Simulation summary

We ran PBEsol on the band of the Ge-Si stretch of SiH bonded to two Cl and Ge (mixed with the skeletal bend at SiH bonded to two Cl and Ge; one mode per cell) at the reacting site after the step SiH2Cl2(g) → SiHCl2* + H* (at two bonded surface atoms (bare Ge and bare Ge)) on otherwise H-covered Si(110) (1.3 nm² cell) (remark: not checked against measurements; the product may have lower forms) and found that its IR intensity per cell with the field normal to the surface is 0.1 km/mol.
We ran PBEsol on the band of the Si-O stretch of OH bonded to Hf and Si (mixed with the motion of the slab's own bonds; one mode per cell) at the reacting site after the step O-H* + HfCl4 → O-HfCl3* + HCl on (101) surface of α-cristobalite SiO2 with 4.9 Q³ silanols/nm² (1.6 nm² cell) (remark: not checked against measurements; the product may have lower forms; less sure, as it couples to atoms that were held) and found that its IR intensity per cell with the field normal to the surface is 30 km/mol.